Calculated properties

Formula, Case, Functional, ⟨δ⟩ relative to CaSnO3 or SnO2 [mm/s]
α-CoSn3, 119Sn Mössbauer effect, r2SCAN, 2.18